Compound, Symmetry, expt., Functional, Result
WFeSi, #62, -, r2SCAN meta-GGA, mass per unit volume 11.53 g/cc; energy above the convex hull of competing phases 94 meV/atom; cohesive energy (E_coh) 5.93 eV/atom; density of states at the Fermi energy 0.68 per eV per atom
Cs4Mn3(AsF6)F9, #129, -, r2SCAN+U, mass per unit volume 4.44 g/cc; energy above the convex hull of competing phases 44 meV/atom
NaSrNbVO6, #98, -, r2SCAN meta-GGA, mass per unit volume 4.93 g/cc; energy above the convex hull of competing phases 42 meV/atom; cohesive energy (E_coh) 5.96 eV/atom; density of states at the Fermi energy 0.06 per eV per atom
VRhGa2, #164, -, r2SCAN meta-GGA, mass per unit volume 8.14 g/cc; energy above the convex hull of competing phases 68 meV/atom; cohesive energy (E_coh) 4.40 eV/atom; density of states at the Fermi energy 0.51 per eV per atom
TlRuO3, #148, -, r2SCAN meta-GGA, mass per unit volume 7.00 g/cc; cohesive energy (E_coh) 4.43 eV/atom
AlTi3O6, Pna21, -, r2SCAN meta-GGA, mass per unit volume 4.21 g/cc; energy above the convex hull of competing phases 40 meV/atom; cohesive energy (E_coh) 6.63 eV/atom
Ba2Zn3Se5, Cm, -, r2SCAN meta-GGA, mass per unit volume 5.19 g/cc; energy above the convex hull of competing phases 100 meV/atom; cohesive energy (E_coh) 3.48 eV/atom
SrCO3, #176, "SrCO3 (strontianite, Pnma): density 3.7 g/cm³", r2SCAN meta-GGA, mass per unit volume 3.03 g/cc; energy above the convex hull of competing phases 150 meV/atom; cohesive energy (E_coh) 5.90 eV/atom
AlHfBO5, #14, -, r2SCAN meta-GGA, mass per unit volume 6.14 g/cc; energy above the convex hull of competing phases 182 meV/atom; cohesive energy (E_coh) 6.89 eV/atom
Pt2In3Al2, #71, -, r2SCAN meta-GGA, mass per unit volume 9.04 g/cc; energy above the convex hull of competing phases 70 meV/atom; cohesive energy (E_coh) 4.30 eV/atom; density of states at the Fermi energy 0.39 per eV per atom
Pd8Si, #139, -, r2SCAN meta-GGA, mass per unit volume 11.16 g/cc; energy above the convex hull of competing phases 83 meV/atom; cohesive energy (E_coh) 4.36 eV/atom; density of states at the Fermi energy 1.11 per eV per atom
VCu2Au, #123, -, r2SCAN meta-GGA, mass per unit volume 11.01 g/cc; energy above the convex hull of competing phases 150 meV/atom; cohesive energy (E_coh) 3.90 eV/atom; density of states at the Fermi energy 0.62 per eV per atom
BaRuI6, #2, -, r2SCAN meta-GGA, mass per unit volume 4.32 g/cc; energy above the convex hull of competing phases 25 meV/atom; cohesive energy (E_coh) 2.82 eV/atom
Hf5MoN6, #12, -, r2SCAN meta-GGA, mass per unit volume 13.04 g/cc; energy above the convex hull of competing phases 105 meV/atom; cohesive energy (E_coh) 7.16 eV/atom; density of states at the Fermi energy 0.37 per eV per atom
Cu3Au-type MnNi3, -, -, r2SCAN meta-GGA, mass per unit volume 8.59 g/cc; energy above the convex hull of competing phases -33 meV/atom; cohesive energy (E_coh) 4.50 eV/atom; density of states at the Fermi energy 0.44 per eV per atom
MnFe5, #216, -, r2SCAN meta-GGA, mass per unit volume 7.57 g/cc; energy above the convex hull of competing phases 145 meV/atom; cohesive energy (E_coh) 4.28 eV/atom; density of states at the Fermi energy 0.41 per eV per atom
CuGa2VN4, #7, -, r2SCAN meta-GGA, mass per unit volume 5.77 g/cc; energy above the convex hull of competing phases 97 meV/atom; cohesive energy (E_coh) 4.75 eV/atom
InZr3N5, #12, -, r2SCAN meta-GGA, mass per unit volume 6.28 g/cc; energy above the convex hull of competing phases 87 meV/atom; cohesive energy (E_coh) 6.16 eV/atom
Cu3Re2O10, #2, -, r2SCAN+U+rVV10, mass per unit volume 5.74 g/cc; energy above the convex hull of competing phases 107 meV/atom
CaBe5P4, P21/c, -, r2SCAN meta-GGA, mass per unit volume 2.37 g/cc; energy above the convex hull of competing phases 14 meV/atom; cohesive energy (E_coh) 4.04 eV/atom
NaCa3MgAlIr2O12, I41/a, -, r2SCAN meta-GGA, mass per unit volume 5.82 g/cc; energy above the convex hull of competing phases 23 meV/atom; cohesive energy (E_coh) 5.25 eV/atom; density of states at the Fermi energy 0.00 per eV per atom
ZnPdV2O6, P1, -, r2SCAN+U, mass per unit volume 5.71 g/cc; energy above the convex hull of competing phases 134 meV/atom
CaHg2Cl6, #162, -, r2SCAN meta-GGA, mass per unit volume 4.55 g/cc; energy above the convex hull of competing phases 50 meV/atom; cohesive energy (E_coh) 2.59 eV/atom
Al2TiTe5, P3m1, -, r2SCAN+rVV10, mass per unit volume 5.28 g/cc; energy above the convex hull of competing phases 54 meV/atom; cohesive energy (E_coh) 3.70 eV/atom; density of states at the Fermi energy 0.11 per eV per atom